MgCuGa [Amm2, no. 38] | r2SCAN | density: 5.63 g/cm³ | E_hull (compound itself excluded from the hull): 47 meV per atom | cohesion energy: 2.99 eV/atom | DOS at EF: 0.26 per eV per atom
Ga11Si36BC36N12 [Cm, no. 8] | r2SCAN | density: 3.97 g/cm³ | E_hull (compound itself excluded from the hull): 65 meV per atom | cohesion energy: 5.98 eV/atom
La4Os6O19 [I23] | r2SCAN | density: 8.97 g/cm³ | E_hull (compound itself excluded from the hull): -27 meV per atom | cohesion energy: 6.18 eV/atom | DOS at EF: 0.03 per eV per atom
TlHgAsS3 [Cmce, no. 64] | r2SCAN+rVV10 | density: 6.36 g/cm³ | E_hull (compound itself excluded from the hull): 1 meV per atom | cohesion energy: 2.86 eV/atom [experimental value: TlHgAsS3 (christite, P21/c): density = 6.37 g/cm³ (X-ray cell)]